Simulation summary

We ran the study of adsorption in HSE06 (starting from r2SCAN+rVV10's structures) on the (100) SnTiO4 surface in Cmmm (slab: large) and found that its hybrid-DFT (HSE06) adsorption energy for *H is -1.23 eV.

We ran r2SCAN meta-GGA on CaCu5-type Ni5Th and found that its ρ is 10.63 g/cm3, its formation energy with respect to competing phases is -56 meV per atom, its E_coh per atom is 5.21 eV/atom and its electronic density of states at the Fermi level N(EF) is 0.78 per eV per atom.

We ran learned potential, on a structure that it relaxed and DFT didn't on the (112) Pd5DyGe surface in P4/mmm (slab: large) and found that its MLIP adsorption energy of H (MLIP-relaxed structure, no DFT relaxation) is -0.85 eV, its CO adsorption energy from a machine learning potential (structure relaxed with that potential, not DFT) is -1.55 eV and its MLIP adsorption energy of H relative to that of CO (MLIP-relaxed structure, no DFT relaxation) is 0.70 eV.

When ZrHf3O in Cm is calculated with r2SCAN meta-GGA (remark: 39% if the elements aren't told apart), the dominant facet family's share of the equilibrium crystal shape (ECS) area is 20 %.

We ran r2SCAN meta-GGA on the (0001) Zr2CBi surface in P63/mmc and found that its vacuum work function is 4.70 eV.

When the (310) ordered MgTe0.8S0.2 surface in I-4 is calculated with r2SCAN+rVV10, the γ_surf is 0.58 J m-2.

When the (101) surface of Hg3Cd8MoTe12 in P1 is calculated with r2SCAN+rVV10, the γ_surf is 0.37 J m-2.

When InSb7P8O32 in Cm is calculated with rev-vdW-DF2, the net magnetization is 0.00 Bohr magnetons per atom.

When the (101) HgPd5P surface in P4/mmm is calculated with r2SCAN meta-GGA, the vacuum work function is 4.51 eV.

When Sb3Te4 in R-3m is calculated with RPBE (remark: on (0001)), the electrochemical double layer capacitance per unit area at the RPBE level is 14.4 μF/cm² and the RPBE potential of zero charge U_PZC is -0.55 V.

We ran r2SCAN meta-GGA on CuNi2Li5N3 in Amm2 and found that its highest magnetic moment on any atom is 0.45 Bohr magnetons, its magnetisation μ0M is 0.02 T, its Fermi-level spin polarization magnitude is 12 % and its energy by which FM order is favored over the best competing order is -7 meV per magnetic atom.

We ran r2SCAN meta-GGA on PdN6O14 in P21/c and found that its net magnetization is 0.00 Bohr magnetons per atom.

When Rh3Pt in I4/mmm is calculated with r2SCAN meta-GGA, the volume per atom is 14.1 A^3/atom.

We ran r2SCAN meta-GGA on the (110) Ti4N surface in Cmmm and found that its vacuum work function is 3.88 eV.

When AlTaO4 (aluminium tantalate) in Pbcn is calculated with G0W0 with the Bethe-Salpeter equation (from r2SCAN), the G0W0-BSE energy of the first direct exciton is 5.10 eV and the calculated electron–hole binding energy counted in the optical gap E_opt is 0.54 eV.

We ran r2SCAN+rVV10 on CrCu2S4 in P-42m and found that its heat of formation is -0.43 eV/atom.